amorphous form of InGaZnO4, O atom (bonded to 1 Ga and 3 Zn; 2.67 Å from the defect) at an O vacancy holding two H (charge +2; as one H on metal and a hydroxyl; the missing O was bonded to 3 In and 1 Zn; nearest metals In at 1.8 Å, Zn at 2.0 Å, In at 2.4 Å, In at 2.6 Å and Ga at 3.5 Å)
functional: HSE06 on r²SCAN geometries
remark: such values missed their lab check; a learned potential made the glass; includes a lasting rearrangement of the glass
¹⁷O quadrupole coupling C_Q (eQV_zz/h): -3.86 MHz